Simulation summary

Q: What does DFT (r2SCAN) give for In substituting for Sn in SnSi3C2Ge2 (P3m1) (1 in 4)?
A: The electronic density of states near the Fermi level (within about 0.4 eV) is 0.096 states/eV per atom.

Task: estimate the RPBE result for a neutral H interstitial in TaNbP2 (Cm) (24-atom cell).
Answer: calculated energy separation between the highest filled and lowest empty states 0.000 eV